PdNiSrO4 (Imma)
functional: r2SCAN+U
cell volume per atom: 13.0 Å^3/atom

Ag2MgSr2 (P4/mbm)
functional: r²SCAN
cell volume per atom: 29.8 Å^3/atom

Fe3Y2Ge5 (Ibam)
functional: r²SCAN
cell volume per atom: 16.6 Å^3/atom

Zr3MnSe6 (R-3)
functional: r²SCAN
cell volume per atom: 23.4 Å^3/atom

Ga3V8 (C2/m)
functional: r²SCAN
cell volume per atom: 13.7 Å^3/atom

NbAgS2 (P6_3/mmc)
functional: r²SCAN
cell volume per atom: 19.1 Å^3/atom

La2NiSn2 (C2/m)
functional: r²SCAN
cell volume per atom: 27.5 Å^3/atom

Tl2TbScTe4 (P2/m)
functional: r2SCAN+rVV10
cell volume per atom: 32.7 Å^3/atom

Rb2GeOTeSe (C2/m)
functional: r2SCAN+rVV10
cell volume per atom: 32.2 Å^3/atom

ZnNa2Cl2F2 (C2/m)
functional: r²SCAN
cell volume per atom: 17.1 Å^3/atom

Ga2Au2HfBa (P-6m2)
functional: r²SCAN
cell volume per atom: 22.8 Å^3/atom

U2CeTl2S6 (C2/m)
functional: r2SCAN+rVV10
cell volume per atom: 29.4 Å^3/atom